Calculated properties

When a neutral I-on-Te antisite in K2TeBr4I2 (C2/m) (36-atom cell) is calculated with PBEsol+D3(BJ), the net spin magnetic moment per cell is 1 μB and the maximum spin magnetic moment on a single atom is 0.336 μB.
When Au_Sn in rutile SnO2 (12.5% Au-doped) is calculated with optB88-vdW (remark: doubtful), the net spin magnetic moment per cell is 0.469 μB and the maximum spin magnetic moment on a single atom is 0.170 μB.
When neutral Ni_i in Br4 Cl2 Ni1 Rb2 (I4/mmm, tetragonal) (36-atom host supercell) is calculated with r²SCAN (remark: doubtful: the moment doesn't fit the electron count, so bands are partly filled on this k-mesh), the net spin magnetic moment per cell is 3.799 μB and the maximum spin magnetic moment on a single atom is 1.065 μB.
We ran EV93 on Lu_Rh in A15 Cr3Rh (12.5% Lu-doped) (remark: doubtful) and found that its net spin magnetic moment per cell is 6.492 μB.
When Ru_Sc (site 2 of 2) in S3 Sc2 (Fddd, orthorhombic) (substituted fraction x = 1/16) is calculated with r2SCAN+D3(BJ)-ATM, the net spin magnetic moment per cell is 1 μB and the maximum spin magnetic moment on a single atom is 0.731 μB.
We ran r2SCAN+rVV10 on Cr substituting for Bi (site 1 of 2) in BiTaO4 (P-1) (1 in 4) and found that its net spin magnetic moment per cell is 3 μB.
When neutral La_i in Ca1 La2 O6 Ru1 (P21/c, monoclinic) (40-atom host supercell) is calculated with BEEF-vdW, the net spin magnetic moment per cell is 5 μB and the maximum spin magnetic moment on a single atom is 1.421 μB.
We ran GGA-PBEsol on V substituting for Sn in BaLa2SnO6 (P21/c) (1 in 4) and found that its net spin magnetic moment per cell is 1 μB and its maximum spin magnetic moment on a single atom is 0.805 μB.
We ran GGA-PBEsol on Cu_Mn in Cr3 Ga1 Mn2 S8 (R-3m, rhombohedral) (substituted fraction x = 1/4) (remark: doubtful: the moment doesn't fit the electron count, so bands are partly filled on this k-mesh) and found that its net spin magnetic moment per cell is 3.832 μB and its maximum spin magnetic moment on a single atom is 3.741 μB.
We ran GGA-PBEsol on Sr_Cs (site 2 of 3) in ordered Cs1.5K0.5S (P-4m2, tetragonal) (substituted fraction x = 1/12) (remark: doubtful) and found that its net spin magnetic moment per cell is 0.110 μB and its maximum spin magnetic moment on a single atom is 0.006 μB.
When vanadium on the Hf site (site 1 of 2) in ordered Hf0.8Zr0.2S2 (P-3m1, trigonal) (substituted fraction x = 1/12) is calculated with r2SCAN+D3(BJ), the net spin magnetic moment per cell is 1 μB and the maximum spin magnetic moment on a single atom is 1.197 μB.
We ran LDA on Sb_Mg in chalcopyrite MgSiP2 (I-42d, tetragonal) (substituted fraction x = 1/16) (remark: doubtful) and found that its net spin magnetic moment per cell is 0.001 μB and its maximum spin magnetic moment on a single atom is 0.000 μB.